| compound | space group | case | functional | perpendicular relaxation of the outermost iodine atoms away from the slab's central plane [Å] |
|---|---|---|---|---|
| Tb3Si2S8I(110) slab | #15 | I termination above Tb | DFT-r2SCAN | 0.66 |